- trigonal Ge₃Si₂C (space group P3m1, trigonal), +1.5% axial strain in the [0001] direction: r²SCAN-L density of states within about 0.4 eV of the Fermi level 0.123 states/eV per atom